{"compound": "SrScS2", "space_group": "P4/mmm", "method": "MVS", "density of states within about 0.4 eV of the Fermi level [states/eV per atom]": 0.462}
{"compound": "Zn3MnTe4", "space_group": "R3m", "system": "up-up-down magnetic order", "method": "DFT (r2SCAN)", "magnetic moment [μB per atom]": 0.21}
{"compound": "Ag3Ni12Fe", "space_group": "P4/mmm", "method": "DFT (PBEsol)", "remark": "without LO-TO splitting", "highest zone-center phonon [cm⁻¹]": 288}
{"compound": "AlNiIrCo", "space_group": "Pmmm", "method": "DFT (r2SCAN)", "density of states within about 0.2 eV of the Fermi level [states/eV per atom]": 0.637, "mean Fermi velocity [10⁵ m/s]": 3.787, "spin polarisation near the Fermi level [%]": -37.78, "largest spin moment on one atom [μB]": 1.934}
{"compound": "Fe2CuAuO4", "space_group": "P-6m2", "system": "biaxial ε_∥ = -1.2%, (0001) plane", "method": "PET-OMat-S (machine-learned potential)", "energy relative to the unstrained cell [meV/atom]": 2.482, "mean in-plane stress, positive in tension [GPa]": -2.701}
{"compound": "Zn4Ag5V", "space_group": "P4/mmm", "method": "PET-OMat-S (machine-learned potential)", "shear modulus (Hill average) [GPa]": 25.59, "Young's modulus (Hill average) [GPa]": 69.74, "elastic constant C11 [GPa]": 116.7, "elastic constant C12 [GPa]": 54.00, "elastic constant C13 [GPa]": 81.39, "elastic constant C33 [GPa]": 95.76}
{"compound": "MoP2", "space_group": "Pa-3", "method": "MACE-MPA-0 (machine-learned potential)", "shear modulus (Hill average) [GPa]": 12.36, "Young's modulus (Hill average) [GPa]": 35.85, "energy relative to the Cmc21 structure [meV/atom]": 609.5, "Poisson's ratio (Hill average)": 0.451, "longitudinal speed of sound in a polycrystal [km/s]": 5.335, "transverse speed of sound in a polycrystal [km/s]": 1.601}
{"compound": "HfSiGe2O8", "space_group": "P-1", "system": "P-1 configuration, 50% heteroatomic pairs", "method": "MACE-MPA-0 (machine-learned potential)", "formation energy [eV per atom]": -2.44}